Calculations on NaTl2MnCl6 [I4/m] with r2SCAN+U+rVV10 yield a me* (DOS) of 3.2 m_0, an effective density of states in the conduction band at 300 K of 1.4e+20 cm^-3, an energy separation to the next conduction band of the same spin of 3.46 eV, an energy separation to the opposite-spin conduction band minimum of 2.45 eV, a hole mass of 2.6 m_0 and a mh* (DOS) of 2.3 m_0.

Calculations on La3Y3Si4 [Amm2] with r2SCAN meta-GGA yield a Si–Si nearest-neighbor distance of 2.42 Å, a nearest-neighbour bond length d(Y–Si) of 3.04 Å and a nearest-neighbour bond length d(La–Si) of 3.05 Å.

With r2SCAN+rVV10, we obtain for SrCaAu2Sb2 [P-3m1, trigonal] a formation energy of -1.0 eV/atom.

With r2SCAN+U, we obtain for SrFe2(PO4)2·2H2O [C2/m, monoclinic] a 2p orbital population per O atom (occupied states) of 5.1 and a centroid of the occupied O 2p PDOS (E_VBM = 0) of -4.66 eV.

With r2SCAN meta-GGA, we obtain for YZrCu4 [Pmmm] a 450 nm reflectance of 44 %, a 550 nm reflectance of 63 %, a 633 nm reflectance of 73 % and a 650 nm reflectance of 74 %.

With r2SCAN meta-GGA, we obtain for ZrNbPd [P4/nmm] an interband ε2 at 3 eV of 17 and an interband ε2 at 5 eV of 13.

Calculations on Ba2Pt4Zn3Sn [P-4m2, tetragonal] with r2SCAN meta-GGA yield a Ba 5d projected DOS at the Fermi level (states/eV per Ba atom) of 0.43, a Pt 5d projected DOS at the Fermi level (states/eV per Pt atom) of 0.28, a Zn 3d projected DOS at the Fermi level (states/eV per Zn atom) of 0.007, a Sn 5s projected DOS at the Fermi level (states/eV per Sn atom) of 0.051 and a Sn 5p projected DOS at the Fermi level (states/eV per Sn atom) of 0.77.

With r2SCAN meta-GGA, we obtain for LaPdHg [P-62m, hexagonal] a bare intraband plasma frequency ħω_p of 3.46 eV, a lowest principal unscreened plasma frequency of 3.02 eV, a lowest plasmon excitation energy of 10.46 eV, a plasmonic figure of merit −ε′/ε″ at 633 nm of 0.37, an absorptance averaged over the solar spectrum in the opaque limit of 42 % and a luminous transmittance T_lum for a 10 nm thin film of 36 %.

With r2SCAN meta-GGA, we obtain for K2Pt3US6 [Fmmm, orthorhombic] a formation energy of -1.1 eV/atom.

With r2SCAN+SOC, we obtain for Ba3SrMo4O16 [P1, triclinic] a valence-band spin splitting of 0.00 meV and a conduction-band spin splitting Δc of 0.00 meV.

Calculations on SrZr4Se8 [R-3m, rhombohedral] with r2SCAN+rVV10 (remark: metallic, and in good metals electrons carry most of the heat) yield a κe at 300 K (Wiedemann–Franz, r2SCAN) of 6.7 W/m-K, a bulk/shear modulus ratio of 1.46, a vl of 3.84 km/s, a vt of 2.30 km/s, a mean acoustic wave velocity of 2.54 km/s, a Debye temperature of 250 K and a κ_min of 0.51 W/m-K.

Calculations on stannite-type Cu2CoGeSe4 with r2SCAN meta-GGA yield a volume of 21 Å^3/atom.

Calculations on ReTe2Cl4 [I-4, tetragonal] with r2SCAN+rVV10 yield a formation energy of -0.7 eV/atom.

With HSE06 hybrid DFT, we obtain for FeGa2SnO6 [P1] a magnitude of the largest Fe magnetic moment within atomic spheres of 3.42 μ_B.

With r2SCAN+rVV10, we obtain for Ac4AsSe2S [P2/m, monoclinic] a Fermi-level density of states g(EF) in the presence of SOC of 0.40 per eV per atom.

Calculations on Cs2LiMnBr6 [P-3m1, trigonal] with r2SCAN+U+rVV10 yield a volume of 31 Å^3/atom.